With r²SCAN, we obtain for a (001)-oriented Zr4TiC5 surface (I4/mmm) (t_film = 11.5 Å) a mean distance to the closest neighbouring atom of 2.262 Å, a film thickness measured between the outermost atomic centers of 9.209 Å and a shortest interatomic distance d_min of 2.225 Å.
With GGA-PBEsol, we obtain for Ti5VGa6 (Immm) a formation energy per atom of -0.48 eV atom⁻¹.
Calculations on a neutral Au self-interstitial in Au5Ag4Zn4 (P-1) (26-atom supercell, elemental reference states) with GGA-PBEsol (remark: doubtful: the cell, or its vacuum, may be too small for this result) yield an E_f of 1.11 eV.
Calculations on a Cr-on-vanadium substitution (6-fold site) in V3Mo3B4 (C2) (substituted fraction x = 1/9) with r2SCAN+rVV10 yield a substitutional energy of 1.23 eV.
Calculations on TiRu2NiAlSi (I4mm) with PET-OMat-S (machine-learned potential) yield a formation energy per atom of -0.65 eV atom⁻¹.
Calculations on a neutral Co monovacancy in TiCrCo2 (P4/mmm) (periodic cell with 32 atoms) with GGA-PBEsol yield a DOS within ~0.4 eV of EF of 0.788 states/eV per atom, a near-EF spin polarization of 50.62 %, a total magnetization of the cell of 29.27 μB and a maximum spin magnetic moment on a single atom of 2.228 μB.
With r2SCAN+D3(BJ), we obtain for a neutral P monovacancy (site 3 of 3) in In6NP5 (Pmm2) (24-atom supercell, elemental reference states) an E_f of 2.56 eV.
Calculations on a neutral Sb monovacancy (4-fold site) in LaAgSb2 (P4/nmm) (32-atom supercell, elemental reference states) with GGA-PBEsol yield an E_f of 2.07 eV.
Calculations on a Mo-on-Sn substitution in Ti3Sn (Pm-3m) (substituted fraction x = 1/8) with MACE-MPA-0 (machine-learned potential) yield a substitutional energy of 1.46 eV.
With r2SCANh, we obtain for Sc4SiGeO10 (I-4m2) a calculated band gap of 4.26 eV.
Calculations on Ba2AuO2Br (R-3m) with r2SCAN+D4 yield an atomic volume of 26.8 Å^3/atom.
Calculations on LaPtAuAl5 (Imm2) with vdW-DF-cx yield a DOS within ~0.2 eV of EF of 0.320 states/eV per atom.
With GGA-PBEsol, we obtain for the (11-20) surface of Nb2VWC3 (R3m) (4.6 Å film) an E_vac − EF of 3.97 eV.
With HSEsol, we obtain for Mo substituting for V in V2GaC (P63/mmc) (1 in 16) a DOS within ~0.4 eV of EF of 0.388 states/eV per atom.
With PBEsol+DMFT, we obtain for Cu substituting for Zn in ZnV2O4 (I41/amd) (1 in 4) (remark: not the ground state) a maximum long-time d-shell magnetic moment in the paramagnetic phase of 1.797 μB and a largest instantaneous d-shell moment m_inst of 2.078 μB.
Calculations on a Sb-on-Te substitution (site 2 of 2) in BiTe2Br4 (P-1) (substituted fraction x = 1/8) with HSE06+D3(BJ) (remark: doubtful) yield a calculated widest gap in the density of states around EF of 0.841 eV.
Calculations on a (100)-oriented V2MnPd8 surface (C2/m) (t_film = 13.2 Å) with GGA-PBEsol (remark: doubtful) yield an E_vac − EF of 4.21 eV.
Calculations on a S-on-N substitution (next to 4 Sc and 1 Y) in YSc2N3 (Cmcm) (substituted fraction x = 1/18) with r2SCAN+SOC yield a substitutional energy of 0.99 eV.
Calculations on a neutral Cu monovacancy in ScTiCu4Al2 (P4/mmm) (periodic cell with 32 atoms) with r²SCAN yield a DOS within ~0.4 eV of EF of 0.343 states/eV per atom.
Calculations on Pt2AuSn6 (P-31m) with GGA-PBEsol (remark: without LO-TO splitting) yield an ω_max(Γ) of 172 cm-1.
With r2SCAN+D3(BJ)-ATM, we obtain for β-Mn-type Mo3Al2C a DOS within ~0.4 eV of EF of 0.621 states/eV per atom.
Calculations on Sb substituting for Ge in Ni5Ge3 (P63/mcm) (1 in 12) with DFT-LDA yield a DOS within ~0.4 eV of EF of 0.443 states/eV per atom.
With r²SCAN, we obtain for the (110) surface of MnRhCoSi (F-43m) (8.1 Å film) (remark: doubtful: it includes the strain energy of another functional's geometry) a specific surface energy of 2.06 J/m².
With HSE, we obtain for a (010) surface slab of NaGaO2 (thickness ≈ 7 Å, K substituted for the outermost Na) an electron affinity (EA) of 1.95 eV.
Calculations on a sheet of VOBr2 (Immm) (1 layer) with PBEsol+DMFT yield a maximum long-time d-shell magnetic moment in the paramagnetic phase of 1.080 μB and a largest instantaneous d-shell moment m_inst of 1.691 μB.
Calculations on Na6H2ClF3 (Cm) with GGA-PBEsol (remark: doubtful) yield a hole conductivity effective mass (directional harmonic mean) of 1.985 m0.
With r2SCAN+D3(BJ), we obtain for InGa3TeSe2S (Pm) a me* of 0.17 m0.
With r2SCAN+rVV10, we obtain for a neutral Nb monovacancy (next to 12 Mn and 4 Nb) in Nb3Mn8Si (P3m1) (periodic cell with 36 atoms) (remark: doubtful) a DOS within ~0.4 eV of EF of 0.932 states/eV per atom, a near-EF spin polarization of -10.34 %, a total magnetization of the cell of 19.78 μB and a maximum spin magnetic moment on a single atom of 2.801 μB.
Calculations on a Cd-on-Sn substitution in La2Sn2O7 pyrochlore (substituted fraction x = 1/8) with PBE0 yield a calculated widest gap in the density of states around EF of 2.975 eV, a calculated E_gap (HOMO-LUMO) of 1.554 eV, a total magnetization of the cell of 2 μB and a maximum spin magnetic moment on a single atom of 0.247 μB. When undoped La2Sn2O7 (pyrochlore, Fd-3m) is measured, the band gap is 4.5 eV.
With GGA-PBEsol, we obtain for YCuBC (P4/nmm) (remark: without LO-TO splitting) an ω_max(Γ) of 1224 cm-1.
Calculations on Hf2PdNiSi4 (Pm) with r²SCAN yield a DOS within ~0.4 eV of EF of 0.448 states/eV per atom.
Calculations on a neutral Cu monovacancy in CaCuPtO4 (Imma) (28-atom supercell, elemental reference states) with r²SCAN yield an E_f of 2.11 eV.